First-principles data

Calculations on MgAuAs [P6₃mc, #186] with PET-MAD-S 1.6 (machine-learned potential) yield a C44 of 26.99 GPa and a ν (Hill average) of 0.408.
With SevenNet-0 (machine-learned potential), we obtain for InAl₄BP₆ [P3m1, #156] a C44 of 14.67 GPa, a ν (Hill average) of 0.364, a Vickers hardness (empirical model) of 3.606 GPa, an aggregate compressional wave velocity V_P of 6.206 km/s, a S-wave velocity of the polycrystalline material of 2.871 km/s and an elastic Debye temperature θ_D of 354.5 K.
With PET-OMat-S (machine-learned potential), we obtain for Ga2AlPSb2 [P3m1] a C44 of 26.70 GPa, a ν (Hill average) of 0.256, a Vickers hardness (empirical model) of 4.572 GPa, an aggregate compressional wave velocity V_P of 4.519 km/s, a S-wave velocity of the polycrystalline material of 2.590 km/s and an elastic Debye temperature θ_D of 285.4 K.
Calculations on HfRu2B2 [I4/mmm] with MACE-MPA-0 (machine-learned potential) yield a C44 of 74.33 GPa, a ν (Hill average) of 0.366, an aggregate compressional wave velocity V_P of 5.334 km/s, a S-wave velocity of the polycrystalline material of 2.449 km/s and an elastic Debye temperature θ_D of 359.1 K.
Calculations on CaInGeH [P3m1, #156] with SevenNet-0 (machine-learned potential) yield a C44 of 13.40 GPa, a ν (Hill average) of 0.364, an aggregate compressional wave velocity V_P of 3.394 km/s, a S-wave velocity of the polycrystalline material of 1.569 km/s and an elastic Debye temperature θ_D of 192.7 K.
With SevenNet-l3i5+D3(BJ) (machine-learned potential), we obtain for LiRuF₆ [P312, #149] a C44 of 16.83 GPa, a ν (Hill average) of 0.267, an aggregate compressional wave velocity V_P of 3.820 km/s, a S-wave velocity of the polycrystalline material of 2.152 km/s and an elastic Debye temperature θ_D of 311.0 K.
Calculations on Ti₄Mg₃ [P6/mmm, #191] with PET-MAD-S 1.6 (machine-learned potential) yield a C44 of 18.88 GPa, a ν (Hill average) of 0.346, an aggregate compressional wave velocity V_P of 5.794 km/s, a S-wave velocity of the polycrystalline material of 2.813 km/s and an elastic Debye temperature θ_D of 355.4 K.
With MACE-MPA-0 (machine-learned potential), we obtain for Ba₃OS₂ [P3̄m1, #164] a C44 of 26.36 GPa, a ν (Hill average) of 0.303, an aggregate compressional wave velocity V_P of 3.808 km/s, a S-wave velocity of the polycrystalline material of 2.023 km/s and an elastic Debye temperature θ_D of 217.9 K.
With PET-OMat-S+D3(BJ) (machine-learned potential), we obtain for ScSb₂O₄Cl [P4/mmm, #123] a C44 of 33.31 GPa, a ν (Hill average) of 0.261, an aggregate compressional wave velocity V_P of 5.242 km/s, a S-wave velocity of the polycrystalline material of 2.983 km/s and an elastic Debye temperature θ_D of 404.6 K.
Calculations on TaNi₂Sn [Fm3̄m, #225] with PBEsol yield a C44 of 87.64 GPa, a ν (Hill average) of 0.389, an aggregate compressional wave velocity V_P of 4.680 km/s, a S-wave velocity of the polycrystalline material of 1.997 km/s and an elastic Debye temperature θ_D of 277.0 K.
With SevenNet-l3i5 (machine-learned potential), we obtain for YNaOS [R3̄m, #166] a C44 of 43.01 GPa, a ν (Hill average) of 0.249, an aggregate compressional wave velocity V_P of 5.234 km/s, a S-wave velocity of the polycrystalline material of 3.025 km/s and an elastic Debye temperature θ_D of 380.0 K.
With PET-OMAD-S (machine-learned potential), we obtain for AuInS2 [R-3m] a C44 of 6.37 GPa and a ν (Hill average) of 0.389.
With MACE-MPA-0 (machine-learned potential), we obtain for SrIrSi [P4/nmm, #129] (remark: doubtful: it relaxed to a cell whose proportions differ from the given one's by over 8%) a C44 of 33.21 GPa, a ν (Hill average) of 0.156, an aggregate compressional wave velocity V_P of 3.436 km/s, a S-wave velocity of the polycrystalline material of 2.194 km/s and an elastic Debye temperature θ_D of 251.1 K.
With PET-OMAD-S (machine-learned potential), we obtain for chalcopyrite ZnSiSb₂ a C44 of 40.07 GPa, a ν (Hill average) of 0.254, an aggregate compressional wave velocity V_P of 4.228 km/s, a S-wave velocity of the polycrystalline material of 2.428 km/s and an elastic Debye temperature θ_D of 267.4 K.
With PET-OMat-S (machine-learned potential), we obtain for Hf₂Zr₂Al₃ [P6/mmm, #191] a C44 of 66.41 GPa, a ν (Hill average) of 0.227, an aggregate compressional wave velocity V_P of 5.086 km/s, a S-wave velocity of the polycrystalline material of 3.022 km/s and an elastic Debye temperature θ_D of 370.1 K.
With PET-MAD-S 1.6 (machine-learned potential), we obtain for In5Ga2As3Sb4 [R3m] a C44 of 22.00 GPa, a ν (Hill average) of 0.286, a Vickers hardness (empirical model) of 3.649 GPa, an aggregate compressional wave velocity V_P of 3.810 km/s, a S-wave velocity of the polycrystalline material of 2.086 km/s and an elastic Debye temperature θ_D of 221.8 K.
Calculations on Ta₂Cu [I4/mcm, #140] with EAM (force field) yield a C44 of 51.61 GPa, a ν (Hill average) of 0.358, an aggregate compressional wave velocity V_P of 3.840 km/s, a S-wave velocity of the polycrystalline material of 1.806 km/s and an elastic Debye temperature θ_D of 241.0 K.
With Stillinger-Weber (force field), we obtain for ordered CdSe₀.₂Te₀.₈ [I4̄, #82] a C44 of 25.43 GPa, a ν (Hill average) of 0.291, an aggregate compressional wave velocity V_P of 3.541 km/s, a S-wave velocity of the polycrystalline material of 1.922 km/s and an elastic Debye temperature θ_D of 199.8 K.
Calculations on Ca₃Sr₃As₄P₂ [P6̄2m, #189] with PET-OMAD-S (machine-learned potential) yield a C44 of 29.53 GPa, a ν (Hill average) of 0.269, an aggregate compressional wave velocity V_P of 4.588 km/s, a S-wave velocity of the polycrystalline material of 2.579 km/s and an elastic Debye temperature θ_D of 285.2 K.
Calculations on Ta₂SiB [P6₃/mmc, #194] with PET-OMat-S (machine-learned potential) yield a C44 of 175.9 GPa, a ν (Hill average) of 0.283, an aggregate compressional wave velocity V_P of 5.412 km/s, a S-wave velocity of the polycrystalline material of 2.977 km/s and an elastic Debye temperature θ_D of 406.2 K.
Calculations on W₃Mo₂Ru [P4/mmm, #123] with PET-OMAD-S (machine-learned potential) yield a C44 of 99.49 GPa, a ν (Hill average) of 0.359, an aggregate compressional wave velocity V_P of 5.167 km/s, a S-wave velocity of the polycrystalline material of 2.426 km/s and an elastic Debye temperature θ_D of 328.1 K.
Calculations on TaAuZn₂ [Fm3̄m, #225] with PBEsol yield a C44 of 39.39 GPa, an intraband plasma frequency ω_p (isotropic average) of 3.909 eV, a mean ρ_0 × λ over crystal directions of 13.98 10⁻¹⁶ Ω m², a ν (Hill average) of 0.411, an aggregate compressional wave velocity V_P of 3.824 km/s and a S-wave velocity of the polycrystalline material of 1.489 km/s.
With PBEsol, we obtain for CuGa₃As₂Te₂ [P4̄m2, #115] a C44 of 40.48 GPa, a ν (Hill average) of 0.282, an aggregate compressional wave velocity V_P of 4.231 km/s, a S-wave velocity of the polycrystalline material of 2.332 km/s and an elastic Debye temperature θ_D of 265.6 K.
Calculations on Mo₂CuC [P6₃/mmc, #194] with SevenNet-l3i5 (machine-learned potential) yield a C44 of 74.05 GPa, a ν (Hill average) of 0.364, an aggregate compressional wave velocity V_P of 5.671 km/s, a S-wave velocity of the polycrystalline material of 2.626 km/s and an elastic Debye temperature θ_D of 372.3 K.